Calculated properties

crystal & space group & theory & volume [Å³/atom] \\
\hline
Cs3Mo2F9 & R3m & r2SCAN+U & 20.0 \\